Crystal & System & Theory & Remark & Result \\
\hline
amorphous In-Ga-Zn oxide (In:Ga:Zn = 1:4:1) & Ga atom (neighbours O at 1.82, 1.84 and 1.85 Å; nearest metal Zn at 3.04 Å; 1.84 Å from the defect) with the most spin in its sphere at an O vacancy (charge +1; the missing O was bonded to 3 Ga; nearest metals Ga at 1.8 Å, Ga at 2.0 Å, Ga at 2.2 Å, Zn at 2.9 Å and Ga at 2.9 Å) & DFT (r2SCAN) & a learned potential made the glass; it may ionize in a larger cell; this form is never the stable one in HSE06 & s-channel spin population in the atom's projector augmented-wave sphere 0.100 electrons; p-orbital spin population in the atom's PAW sphere 0.091 electrons; local d spin magnetization in the PAW sphere 0.006 electrons \\
GaF3(01-12) (5-fold-coordinated site) & reaction Ga* + F* + SiCl4(g) → GaCl* + SiFCl3(g) at a top Ga atom (originally bonded to 5 F), simulation cell with a 2.01 nm² cross-section parallel to the surface & RPBE//r2SCAN+rVV10 & not checked against measurements; a state may be metastable & ΔE_rxn for the ligand-uptake step -0.29 eV \\